crystal	system	method	remark	initial-state Zn 1s binding-energy shift (relative to its element's mean in the defect-free film) [eV]	initial-state Zn 1s binding-energy shift (relative to the same atom without the defect) [eV]
amorphous InGaZnO4	Zn atom (bonded to 4 O; 3.41 Å from the defect) at an O vacancy holding two H (charge 0; as two H on metals; the missing O was bonded to 2 In, 1 Ga and 1 Zn; nearest metals Ga at 2.1 Å, In at 2.2 Å, Zn at 2.3 Å, In at 2.5 Å and Zn at 3.2 Å)	DFT (r2SCAN)	not checked against measurements; a learned potential made the glass; with the core hole its sign may differ	-0.28	0.06